Within r²SCAN+rVV10, ordered CdTe0.8S0.2 (#82) is found to have a density of 5.65 g/cm³, an energy above competing phases of 12 meV/atom and a cohesive energy of 2.52 eV/atom.
Within HSEsol, CaAl2O4 (monocalcium aluminate) (#4) is found to have a magnetic moment of 0.0 μB/atom.
La5As4S (Immm) was studied in r²SCAN with the coupling to phonons, where its Sommerfeld coefficient γ in r2SCAN, with any correction for spin-orbit coupling equals 6.41 mJ/(mol K²).
SrNb6O16 (#8) was studied in r²SCANh, where its magnetic moment equals 0.0 μB/atom.
Pd8In2Sb (#123) was studied in the Boltzmann equation for a metal (on r²SCAN's electron-phonon coupling, with PBEsol's spin-orbit correction), where its mean free path of electrons at 300 K in r2SCAN, with any correction for spin-orbit coupling equals 21.3 nm, its phonon-limited resistivity at 300 K equals 10.52 μΩ cm, its resistivity at 300 K of a square wire 8 nm wide in r2SCAN, with any correction for spin-orbit coupling equals 36.6 μΩ cm, its Drude lifetime of the electrons at 300 K in r2SCAN, with any correction for spin-orbit coupling equals 27.3 fs, its ratio of the highest to the lowest resistivity by direction in r2SCAN, with any correction for spin-orbit coupling equals 1.04 and its phonon-limited resistivity at 300 K along the best direction in r2SCAN, with any correction for spin-orbit coupling equals 10.41 μΩ cm.
Ag2P3 (#12) was studied in HSE, where its calculated least direct gap equals 1.56 eV.
Al2SiTe (#122) was studied in r²SCAN's bands fitted to HSE06's (with spin-orbit coupling), where its band gap of the bands used, in HSE06 with spin-orbit coupling equals 1.47 eV.
Within GGA-PBEsol, TiV3 (#129) is found to have a formation energy of 0.0 eV/atom.
Cd2Ge2AsP3 (#5) was studied in perturbation theory (r²SCAN), where its electronic permittivity, as AMSET was given it equals 11.6.
Within Boltzmann equation in r²SCAN, with S's mass set to 127.6, Cu3NbTe3S (#160) (temperature: 300, mass of: S, mass: 127.6) is found to have a share of the lattice thermal conductivity that is tunnelling between modes at 300 K by the Boltzmann equation in r2SCAN, with one element's mass changed of 1.13 %, a share of the heat-carrying phonons' scattering that is by four-phonon collisions at 300 K by the Boltzmann equation in r2SCAN, with one element's mass changed of 9.4 %, a free path beyond which half of the heat is carried at 300 K by the Boltzmann equation in r2SCAN, with one element's mass changed of 57.8 nm, a lattice thermal conductivity along a at 300 K by the Boltzmann equation in r2SCAN, with one element's mass changed of 4.51 W/(m K), a lattice thermal conductivity along b at 300 K by the Boltzmann equation in r2SCAN, with one element's mass changed of 4.51 W/(m K) and a lattice thermal conductivity along c at 300 K by the Boltzmann equation in r2SCAN, with one element's mass changed of 4.24 W/(m K).
Within r²SCAN+rVV10, Al2CS (I-42d) is found to have a calculated band gap of 2.0 eV.
Within the Boltzmann equation for a metal (on r²SCAN's electron-phonon coupling, with PBEsol's spin-orbit correction), ScHf3N4 (#221) is found to have a mean free path of electrons at 300 K of 6.5 nm, a phonon-limited resistivity at 300 K of 12.71 μΩ cm, a resistivity at 300 K of a square wire 8 nm wide in r2SCAN, with any correction for spin-orbit coupling of 20.0 μΩ cm, a Drude lifetime of the electrons at 300 K in r2SCAN, with any correction for spin-orbit coupling of 6.0 fs, a ratio of the highest to the lowest resistivity by direction in r2SCAN, with any correction for spin-orbit coupling of 1.00 and a phonon-limited resistivity at 300 K along the best direction in r2SCAN, with any correction for spin-orbit coupling of 12.71 μΩ cm.
La2MgTiO6 (P21/c) was studied in HSE, where its lattice thermal conductivity in its best direction at 300 K by the Boltzmann equation in HSE06 equals 4.87 W/(m K).
The (112) face of Ag3Cd2 (#12) was studied in r²SCAN, where its surface energy equals 0.8 J/m2.
Within r²SCAN, Cu2CdSiTeS3 (#8) is found to have a bulk modulus of 71 GPa.
AgZn2GaSe4 (#121) (gap: HSE06, wavelength: 589, thickness: 500) was studied in an independent-particle absorption spectrum (r²SCAN, shifted to HSE06's gap), where its calculated height of the onset of absorption above the band gap equals 0.07 eV, its refractive index at 589 nm equals 2.86 and its birefringence at 589 nm equals 0.024.
fluorite cadmium(II) fluoride (#225) was studied in HSE, where its calculated band gap equals 5.2 eV. Experimentally, it has a band gap of 8.0 eV (approximate).
Within r²SCAN+rVV10, the (001) face of Tb5SnTe5 (#12) is found to have a work function of 4.2 eV.
Ba3(CO3)Cl4 (#62) was studied in r²SCAN, where its lattice thermal conductivity in its best direction at 300 K by the Boltzmann equation in r2SCAN equals 0.81 W/(m K).
Within r²SCAN with the gap of HSE06, with independent particles, ScInTe3 (#160) is found to have a highest principal long-wave refractive index of 3.07 and an energy of the single oscillator that stands for its dispersion of 3.5 eV.
Sr3Mg7Ga4 (#71) was studied in r²SCAN, where its formation energy equals -0.3 eV/atom.
BiSc3Te2 (#166) was studied in r²SCAN, at 300 K with vibrations, where its volume at 300 K with vibrations by r2SCAN equals 26.57 Å³ per atom.
K3Ca(BO3)2 (#12) was studied in r²SCAN, where its shear modulus equals 22 GPa and its Young's modulus equals 55 GPa.
The (100) face of tephroite (manganese(II) orthosilicate) was studied in r²SCAN+U, where its surface energy equals 0.8 J/m2.
The (101) face of BaIn4Se7 (#31) was studied in r²SCAN+rVV10, where its surface energy equals 0.5 J/m2.
Within HSE, Ge3P4 (#215) (temperature: 300) is found to have a lattice thermal conductivity in its best direction at 300 K by the Boltzmann equation in HSE06 of 24.74 W/(m K), a mean lattice thermal conductivity with one isotope of each element at 300 K by the Boltzmann equation in HSE06 of 29.98 W/(m K), a share of the heat-carrying phonons' scattering that is by four-phonon collisions at 300 K by the Boltzmann equation in HSE06 of 6.4 %, a free path beyond which half of the heat is carried at 300 K by the Boltzmann equation in HSE06 of 99.9 nm, a lattice thermal conductivity along a at 300 K by the Boltzmann equation in HSE06 of 24.74 W/(m K) and a lattice thermal conductivity along b at 300 K by the Boltzmann equation in HSE06 of 24.74 W/(m K).
SrMg2F6 (P-31m) was studied in r²SCAN, where its volume equals 14 Å³/atom.
Within r²SCAN, Li5MoO5 (#12) is found to have a volume of 9 Å³/atom.
MgSn3 (#221) was studied in r²SCAN, where its density equals 6.19 g/cm³, its energy above competing phases equals 186 meV/atom, its cohesive energy equals 2.78 eV/atom and its states at Fermi level equals 0.34 per eV per atom.
Within r²SCAN+rVV10, Sc2GaS (#63) is found to have a free path beyond which half of the heat is carried at 300 K by the Boltzmann equation in r2SCAN of 53.9 nm and a share of the heat-carrying phonons' scattering that is by four-phonon collisions at 300 K by the Boltzmann equation in r2SCAN of 10.2 %.
CdAlSbTe (#160) was studied in DD-RSH-CAM with spin-orbit coupling, where its calculated band gap equals 1.6 eV.
Within phonons at Γ and the response to a field (r²SCAN), LaZrO2N (#62) is found to have a static permittivity, as AMSET was given it of 68.5 and a polar phonon's effective energy of 68 meV.